| formula | space group | theory | remark | result |
|---|---|---|---|---|
| SrMnRhAs2 | F222 | DFT-HSE06 | doubtful: it relaxed to a cell whose proportions differ from the given one's by over 8% | electronic DOS in a window of about ±0.4 eV centered on the Fermi energy 0.287 states/eV per atom; largest local magnetic moment (spin contribution) 4.111 Bohr magnetons |
| Y6Sb3Te2Se | C2/m | TM | - | electronic DOS in a window of about ±0.4 eV centered on the Fermi energy 0.383 states/eV per atom |